Calculated properties

HSE06 predicts that monoclinic C10H18O4 (P21/c) has a computed energy gap of 6.97 eV. r²SCAN+rVV10 gives monoclinic SrTeSe2 (Pm) an effective mass of conduction electrons along a direction inclined 4° to the reciprocal lattice vector a* of 0.32 mₑ, a b-axis electron effective mass of 0.66 mₑ and an electron effective mass me* at 4° from c of 1.1 mₑ. r²SCAN+rVV10 shifted to the HSE06 gap gives trigonal GaSiTe3 (P-31m) a computed absorption onset energy minus bandgap of 0.54 eV, a lowest photon energy with direct absorption coefficient α_dir ≥ 10 μm⁻¹ of 1.52 eV, an α_dir(589 nm) of 22 per μm and a limiting efficiency of a 0.5-micrometre-thick solar cell based on the direct absorption spectrum of 14.0 %. r²SCAN predicts that hexagonal Ti6Ga2C (P-62m) has a bulk modulus B0 of 144 GPa. r²SCAN gives hexagonal Zn7Al (P-6m2) a main component Vzz of the EFG tensor at Al of 2.55 ×10²¹ V/m², an EFG asymmetry (Al) of 0.00, a magnitude of CQ(Al) of 9.05 MHz and a highest NQR transition frequency for Al of 2.71 MHz. r²SCAN+rVV10 gives rhombohedral AgCSO3F3 (R-3) an electron eff. mass (ab plane) of 0.81 mₑ and a c-axis electron effective mass of 47 mₑ. HSE06 predicts that monoclinic Tl2MnCl4 (P21/m) has a size of the largest magnetic moment inside any manganese atomic sphere of 4.29 Bohr magnetons. r²SCAN+rVV10 predicts that triclinic C8H16Cl3N4S2Sb (P-1) has an average volume per atom of 12.1 Å3/atom. r²SCAN predicts that cubic PuB6 (Pm-3m) has a σ_abs/V for a small spherical nanoparticle in water at λ = 400–700 nm of 15 μm²/μm³ and a σ_abs/V for a small spherical nanoparticle in water at λ = 700–1350 nm of 6.3 μm²/μm³. r²SCAN gives hexagonal Y4InSnN2 (P-6m2) a CIELAB lightness of 77, an a* (CIELAB colour) of -2, a b* of 6 and a colour coordinate C* (CIELAB) of 6. r²SCAN gives BiTaO4 (Cm) a B/G of 2.51, a speed of sound (longitudinal) of 4.32 km s⁻¹, a sound velocity vT (shear mode) of 2.20 km s⁻¹, a vm of 2.47 km s⁻¹, a Debye temperature (ΘD) of 296 K and a κL,min of 0.79 W/m·K. r²SCAN gives hexagonal SrMg3Cu2 (P6/mmm) a R(450 nm) of 70 %, a R(550 nm) of 79 %, a R(633 nm) of 78 % and a R(650 nm) of 79 %. r²SCAN predicts that tetragonal IrPtAl2 (P4/mmm) has an average Bader volume of Pt of 23.1 Å^3, an average Bader volume of Ir of 23.6 Å^3 and an average Bader volume of Al of 4.5 Å^3. r²SCAN+U predicts that BaMo2O2(P2O7)2 (P21/c) has a hole eff. mass (5° from a) of 4.4 mₑ and a hole effective mass at 5° from the c* axis of 42 mₑ. r²SCAN predicts that monoclinic La3Ga2Ge2 (C2/m) has a Ga 4p orbital occupancy per atom of 2.2, an EF-referenced center of mass of the occupied Ga 4p partial DOS of -2.64 eV, a Ge 4s orbital occupancy per atom of 1.3, an EF-referenced center of mass of the occupied Ge 4s partial DOS of -8.03 eV, a Ge 4p orbital occupancy per atom of 2.9 and an EF-referenced center of mass of the occupied Ge 4p partial DOS of -1.78 eV. r²SCAN predicts that rhombohedral Ca2RuAl3 (R-3m) has a main component Vzz of the EFG tensor at Ca of 1.71 ×10²¹ V/m², an EFG asymmetry (Ca) of 0.00, a magnitude of CQ(Ca) of 1.69 MHz, a highest NQR transition frequency for Ca of 0.362 MHz, a main component Vzz of the EFG tensor at Ru of 0.47 ×10²¹ V/m² and an EFG asymmetry (Ru) of 0.00. r²SCAN predicts that monoclinic Ca3Ga2 (C2/c) has a N(EF) of 0.56 per eV per atom. r²SCAN+rVV10 gives monoclinic MgSnSb (P21/m) an unscreened plasma frequency of 4.87 eV, a root-mean-square Fermi velocity of 10.1 ×10⁵ m/s, a ρ0 × λ of 22.6 ×10⁻¹⁶ Ω m², a lowest plasma frequency ωp of 1.88 eV, a maximum plasma frequency of 6.35 eV and a product of bulk resistivity and mean free path (ρ0λ) along the optimal axis of 13.6 ×10⁻¹⁶ Ω m². r²SCAN gives tetragonal UOs2Si2 (I4/mmm) a G-modulus of 101 GPa, a Young modulus of 258 GPa, a lateral contraction ratio ν of 0.27, a calculated density of 13.4 g/cm³, a bulk modulus (K) of 189 GPa and a universal anisotropy factor AU of 0.16. r²SCAN+U shifted to the HSE06 gap gives Sr5Ca3Mn7TiO24 (Cm) a static refractive index n(0) of 2.55, a high-frequency dielectric constant of 6.50, a n(589 nm) of 2.90, a static electronic birefringence of 0.016, a 589 nm birefringence of 0.031 and a lowest photon energy with direct absorption coefficient α_dir ≥ 1 μm⁻¹ of 2.34 eV. r²SCAN predicts that La4Ge3S12 (R3c) has an energy separation ΔE to the next valence band of 0.00 eV. r²SCAN+rVV10 gives rhombohedral Ba4PuS6 (R-3c) a Ba 5p orbital occupancy per atom of 6.0, a centroid of the occupied Ba 5p PDOS (E_VBM = 0) of -12.12 eV, a Pu 6d orbital occupancy per atom of 2.6, a Pu 5f orbital occupancy per atom of 5.1, a centroid of the occupied Pu 5f PDOS (E_VBM = 0) of -1.05 eV and a S 3p orbital occupancy per atom of 5.1. r²SCAN gives Ti2InGa (P4/mmm) (remark: metallic, and in good metals electrons carry most of the heat) a carrier thermal conductivity at 300 K according to the Wiedemann–Franz law of 43 W/m·K, a B/G of 1.69, a speed of sound (longitudinal) of 5.53 km s⁻¹, a sound velocity vT (shear mode) of 3.18 km s⁻¹, a vm of 3.53 km s⁻¹, a Debye temperature (ΘD) of 407 K and a κL,min of 0.99 W/m·K. r²SCAN predicts that monoclinic AgIrCl2F4 (C2/m) has a minimum iridium–fluorine bond distance d_min of 1.91 angstrom, a minimum iridium–chlorine bond distance d_min of 2.29 angstrom and a minimum silver–fluorine bond distance d_min of 2.50 angstrom.